Computed values

Formula, Case, Functional, Remark, Result
uncovered (111) face of nickel, "N atom (in NH2; bonded to 2 H, and to 2 Ni of the surface; one of 2 alike) of the adsorbed product of the step N2H4 → NH2* + NH2* (N2H4 dissociates at its N-N bond), coverage 1.20 × 10¹⁴ cm⁻²", PBEsol ΔSCF on r2SCAN+rVV10 geometries, the product may have lower forms, BE(N 1s) relative to the Fermi edge with single-line experimental calibration 397.95 eV
uncovered (110) face of molybdenum, "N atom (in C2H6NSi; bonded to 2 C and Si) of reacted SiH3(NMe2) (split into C2H6NSi (on Mo) and 3 × H (on Mo)), coverage 0.89 × 10¹⁴ cm⁻²", r2SCAN ΔSCF on r2SCAN+rVV10 geometries, "its lab check passed, but had no case like this; other products may be lower", BE(N 1s) relative to the Fermi edge with single-line experimental calibration 398.34 eV
"hydroxylated α-Al2O3(0001), with 15.3 bridging OH per nm²", "N atom (in C10H24N3W; bonded to 2 C and W) of the adsorbed product of the step O-H* + W(NtBu)2(NMe2)2 → O-W(NtBu)2(NMe2)* + HNMe2, coverage 0.73 per nm²", r2SCAN ΔSCF on r2SCAN+rVV10 geometries, "its lab check passed, but had no case like this; the product may have lower forms", BE(N 1s) relative to E_vac of the surface prior to adsorption (single-line experimental calibration) 401.63 eV
bare Co(0001), "N atom (bonded to H, C and N) of intact adsorbed benzotriazole, coverage 1.19 per nm²", PBEsol ΔSCF on r2SCAN+rVV10 geometries, "its lab check passed, but had no case like this", BE(N 1s) relative to the Fermi edge with single-line experimental calibration 400.45 eV
"hydroxylated w-ZnO(10-10), 3.0 OH_t + 3.0 OH_b + 3.0 H2O per nm²", "N atom (in C6H18HfN3; bonded to 2 C and Hf; one of 3 alike) of the adsorbed product of the step O-H* + Hf(NMe2)4 → O-Hf(NMe2)3* + HNMe2, coverage 0.75 × 10¹⁴ cm⁻²", HSE06 ΔSCF on r2SCAN+rVV10 geometries, "its lab check passed, but had no case like this; the product may have lower forms", BE(N 1s) relative to E_vac of the surface prior to adsorption (single-line experimental calibration) 402.02 eV
SiO2/4H-SiC(11-20) system with nitrogen incorporation, N atom (bonded to 1 H at 1.03 Å and 3 Si at 1.84 to 1.87 Å; bonded to the added H; 1.1 Å into the 4H-SiC from the interface) at interstitial H (charge +1; 1.9 Å into the 4H-SiC from the interface) in a stack, HSE06 ΔSCF, atoms' shifts narrowly missed their lab check; one small model of the interface, "N 1s XPS peak position in binding energy (4H-SiC VBM at zero, calibrated to one measured peak) 398.40 eV"
bare 4H-polytype SiC(11-20), "N atom (bonded to 2 C and Hf, and to Si of the surface; one of 3 alike) of intact adsorbed Hf(NMe2)4, coverage 0.93 × 10¹⁴ cm⁻²", PBEsol ΔSCF on r2SCAN+rVV10 geometries, "its lab check passed, but had no case like this; partly dissociated, with a bond stretched by over 18%", BE(N 1s) relative to E_vac of the surface prior to adsorption (single-line experimental calibration) 405.13 eV
"hydroxylated monoclinic HfO2(-111), with 2.3 terminal OH and 2.3 bridging OH per nm²", "N atom (in C10H24N3W; bonded to C and W) of the adsorbed product of the step O-H* + W(NtBu)2(NMe2)2 → O-W(NtBu)2(NMe2)* + HNMe2, coverage 0.76 per nm²", r2SCAN ΔSCF on r2SCAN+rVV10 geometries, "its lab check passed, but had no case like this; the product may have lower forms", BE(N 1s) relative to E_vac of the surface prior to adsorption (single-line experimental calibration) 402.35 eV
metal-insulator-metal stack of monoclinic (010) HfO2 with (001) TiN electrodes and an additional oxygen dose of 7.5 × 10¹⁴ atoms/cm², N atom (bonded to 5 Ti at 1.95 to 2.42 Å; 2.9 Å from the defect's centre; 0.3 Å into the electrode from the electrode's outer plane) at O on N's site (0.3 Å into the electrode from the electrode's outer plane) in a stack, LAK ΔSCF on r2SCAN geometries, atoms' shifts narrowly missed their lab check; one small model of the interface, "N 1s XPS peak position in binding energy (EF = 0, calibrated to one measured peak) 396.02 eV; N 1s core-level shift (CLS) referenced to the mean binding energy within the electrode in the absence of the defect -0.98 eV"
clean Ge(100)-p(2×2) with buckled dimers, "N atom (in C2H6N; bonded to 2 C, and to Ge of the surface) of the adsorbed product of the step Ti(NMe2)4 → Ti(NMe2)3* + NMe2*, coverage 0.78 × 10¹⁴ cm⁻²", HSE06 ΔSCF on r2SCAN+rVV10 geometries, "its lab check passed, but had no case like this; the product may have lower forms", BE(N 1s) relative to E_vac of the surface prior to adsorption (single-line experimental calibration) 402.55 eV
"AlN(10-10), with one F on each top Al and one H on each top N", "N atom (bonded to 2 C and Hf; one of 3 alike) of intact adsorbed Hf(NMe2)4, coverage 1.08 × 10¹⁴ cm⁻²", HSE06 ΔSCF on r2SCAN+rVV10 geometries, "its lab check passed, but had no case like this", BE(N 1s) relative to E_vac of the surface prior to adsorption (single-line experimental calibration) 403.64 eV; nitrogen 1s core-electron binding energy shift (ΔCEBE) from the same level in the substrate 0.07 eV
α-quartz SiO2(10-10) (vicinal silanol density 7.6 nm⁻²), "N atom (in C2H8N, which has no bond to the surface; bonded to 2 H and 2 C; donating 2 H bonds to O) of reacted HNMe2 (turned into C2H8N (with H from the slab, with no bond to the surface)), coverage 0.76 × 10¹⁴ cm⁻²", HSE06 ΔSCF on r2SCAN+rVV10 geometries, "its lab check passed, but had no case like this; other products may be lower", BE(N 1s) relative to E_vac of the surface prior to adsorption (single-line experimental calibration) 407.16 eV
bare β-Si3N4(10-10), "surface N atom (bonded to 2 Si, and to B of the adsorbate; level with the adsorbate-free surface's top heavy atom) beside reacted BCl3 (split into BCl2 (on N) and Cl (on Si)), coverage 0.76 per nm²", PBEsol ΔSCF on r2SCAN+rVV10 geometries, "its lab check passed, but had no case like this; other products may be lower", BE(N 1s) relative to E_vac of the surface prior to adsorption (single-line experimental calibration) 403.74 eV; nitrogen 1s core-electron binding energy shift (ΔCEBE) from the same level in the substrate 0.08 eV
clean (10-10) surface of GaN, "N atom (in C4H13N2Si; bonded to 2 C and Si, and to Ga of the surface) of reacted SiH(NMe2)3 (split into C4H13N2Si (on Ga and N) and C2H6N (on Ga)), coverage 1.01 × 10¹⁴ cm⁻²", r2SCAN ΔSCF on r2SCAN+rVV10 geometries, "its lab check passed, but had no case like this; other products may be lower", BE(N 1s) relative to E_vac of the surface prior to adsorption (single-line experimental calibration) 404.58 eV; nitrogen 1s core-electron binding energy shift (ΔCEBE) from the same level in the substrate 2.79 eV; N 1s initial-state shift vs. the substrate line 1.79 eV; relaxation contribution to the N 1s chemical shift with respect to the substrate peak 1.00 eV
TiN(111) with a complete NH monolayer at the would-be N positions, "surface N atom (bonded to 3 Ti, and to Al of the adsorbate; 0.1 Å above the adsorbate-free surface's top heavy atom) beside intact adsorbed AlCl3, coverage 1.08 × 10¹⁴ cm⁻²", RPBE ΔSCF on r2SCAN+rVV10 geometries, "its lab check passed, but had no case like this; an idealized termination; a bond of the surface opens", BE(N 1s) relative to the Fermi edge with single-line experimental calibration 396.00 eV; nitrogen 1s core-electron binding energy shift (ΔCEBE) from the same level in the substrate -1.22 eV
Si(100)-(2×1) slab with one NH2 at the same end of every dimer in a row and one H at the opposite end, "surface N atom (bonded to 2 H and Si, and to Si of the adsorbate; level with the adsorbate-free surface's top heavy atom) beside intact adsorbed SiCl4, coverage 0.85 × 10¹⁴ cm⁻²", HSE06 ΔSCF on r2SCAN+rVV10 geometries, "its lab check passed, but had no case like this", BE(N 1s) relative to E_vac of the surface prior to adsorption (single-line experimental calibration) 403.85 eV
uncovered (111) face of iridium, "N atom (in C4H12N2Si; bonded to 2 C and Si, and to Ir of the surface) of reacted SiH2(NMe2)2 (split into C4H12N2Si (on Ir) and 2 × H (on Ir)), coverage 0.98 × 10¹⁴ cm⁻²", PBEsol ΔSCF on r2SCAN+rVV10 geometries, "its lab check passed, but had no case like this; other products may be lower", BE(N 1s) relative to the Fermi edge with single-line experimental calibration 399.08 eV
pristine anatase TiO2(101), "N atom (bonded to N and O) of intact adsorbed N2O, coverage 0.86 × 10¹⁴ cm⁻²", PBEsol ΔSCF on r2SCAN+rVV10 geometries, "less sure, as electrons probably drifted into a level that the hole pulls down", BE(N 1s) relative to E_vac of the surface prior to adsorption (single-line experimental calibration) 410.96 eV